DFT results

Si substituting for Hf paired with an O vacancy at the 180° domain wall on (010) in polar orthorhombic (Pca2₁) HfO₂, with the tetragonal pattern kept and the polar layers in register, charge 0, defect at (0, 0, 0) and (0.25, -0.25, 0.25) of the non-polar parent's cell, 3-fold O site, one defect per 53 Å² of wall, wall moving with oxygen staying in its cation tetrahedron
functional: r2SCAN on r2SCAN+rVV10 geometries
remark: not checked against measurements; the defect partly reverses its neighbours; the wall slides freely from some places; only estimated from the clean wall's barrier
overall energy barrier for the domain wall to pass the defect, easier direction: 1.208 eV
ΔE_barrier for the DW to pass the defect, overall, harder direction: 1.468 eV

amorphous oxide of Ga and Zn in the atomic ratio 2:1, O atom (of those within 4 Å) whose 1s level changes most at an O vacancy (charge 0)
functional: r2SCAN with a full core hole
remark: such values missed their lab check; a learned potential made the glass; some sites include a lasting rearrangement of the glass
avg. O K-edge XAS ΔE_onset (11 sites bonded to 2 Ga + 1 Zn, ref. same atom without defect): -0.31 eV
site-matched ΔE_0 of the O K edge onset relative to the pristine host, averaged over 13 sites bonded to 3 Ga: -0.47 eV
avg. O K-edge XAS ΔE_onset (3 sites bonded to 1 Ga + 3 Zn, ref. same atom without defect): -0.14 eV
mean O K-edge XAS centroid shift over 32 sites, relative to the same atom in the defect-free structure: 0.03 eV
O K-edge absorption centroid shift relative to the same atom without the defect, minimum over 32 sites: -0.36 eV
maximum signed shift among 32 sites of the O K-edge NEXAFS centroid from that of the same atom in the defect-free cell: 0.37 eV

A-La₂O₃, chromium at the lanthanum position (CrLa), net spin 1 μB at charge +4 and 0 μB at charge +3
functional: HISS
remark: an unsure charge correction; such values missed their lab check
ΔE_rel at q = +4, initial geometry q = +3: 1.15 eV
Huang–Rhys S of the final charge state +4 after a vertical transition at the geometry of charge state +3: 41
effective phonon energy ħΩ in charge state +4, along the +4/+3 configuration coordinate: 23 meV
ΔE_rel at q = +3, initial geometry q = +4: 1.20 eV
Huang–Rhys S of the final charge state +3 after a vertical transition at the geometry of charge state +4: 40
effective phonon energy ħΩ in charge state +3, along the +4/+3 configuration coordinate: 26 meV

amorphous SiBCN network in which 8% of the atoms are hydrogen (simulation cell Si₂₈B₂₄N₅₄C₈H₁₀), reaction B-N + CH3OH → B-OCH3 + H-N of one molecule with one B-N bond, at one 1.44 Å bond picked as typical, with the attacked B bonded to 2 N and 1 C, and the leaving N to 2 B and 1 Si at angles of 117° and 121° to the bond
functional: r2SCAN+rVV10
remark: this method missed its lab check on reaction energies; the glass is a bond-switching model; this glass's gap and easiest reactions may be those of defects; the attacked bond doesn't fully break; counted from a lower form of the glass
Δ_rE relative to the infinitely separated molecule and glass, negative if exoergic: 0.07 eV

cubic C [Fd3̄m], defect pair of substitutional boron and substitutional sulfur (BC–SC), in its lowest form at each charge
functional: HSE
formation energy change ΔE_form of the defect in charge state 0 for a -1.5% hydrostatic change in cell volume: 416 meV
formation energy change ΔE_form of the defect in charge state 0 for a +1.5% hydrostatic change in cell volume: -408 meV
formation energy shift for q = 0 under -2% in-plane biaxial strain on (001), energetically preferred orientation: 837 meV
formation energy shift for q = 0 under +2% in-plane biaxial strain on (001), energetically preferred orientation: -1237 meV
E_form(ε = -1%) − E_form(ε = 0), uniaxial σ ∥ [110], q = 0, lowest-energy orientation: 196 meV
E_form(ε = +1%) − E_form(ε = 0), uniaxial σ ∥ [110], q = 0, lowest-energy orientation: -418 meV

amorphous In-Zn oxide (In:Zn = 2:1), O atom (bonded to 3 In and 1 Zn; 2.72 Å from the defect) at an O vacancy holding one H (charge +1; as H on metal; the missing O was bonded to 2 In and 2 Zn; nearest metals Zn at 1.8 Å, Zn at 2.0 Å, In at 2.1 Å, In at 3.0 Å and In at 3.7 Å)
functional: r²SCAN
remark: not checked against measurements; a learned potential made the glass; includes a lasting rearrangement of the glass; without the cell's charged background, about 0.2 eV higher per unit of positive charge; with the core hole its sign may differ
initial-state oxygen 1s core-electron binding energy minus its mean value in the film without defects: -0.12 eV
initial-state O 1s core-level shift (CLS) from the same atom's binding energy in the pristine structure: 0.27 eV

amorphous In-Ga-Zn oxide (In:Ga:Zn = 3:2:1), Ga atom (bonded to 4 O; to 5 O without the defect; 2.36 Å from the defect) at an O vacancy holding two H (charge +2; as one H on metal and a hydroxyl; the missing O was bonded to 3 In and 1 Ga; nearest metals In at 2.1 Å, In at 2.2 Å, Ga at 2.4 Å, In at 2.4 Å and Ga at 3.7 Å)
functional: r²SCAN
remark: such values missed their lab check; a learned potential made the glass
⁷¹Ga QCC (C_Q): 17.5 MHz
asymmetry η_Q of the quadrupole coupling tensor: 0.64

Ge(100)-(2×1):H with H–Ge–Ge–H dimers, surface Ge atom (bonded to H and 2 Ge, and to F of the adsorbate; level with the adsorbate-free surface's top heavy atom) beside reacted NF3 (split into F2N (on Ge) and F (on Ge)), coverage 0.78 per nm²
functional: r2SCAN+rVV10
remark: other products may be lower
interatomic distance between bonded Ge and H atoms: 1.54 Å
bond distance R(Ge–Ge): 2.43 Å
distance from surface Ge to the bonded F atom of the adsorbate: 1.77 Å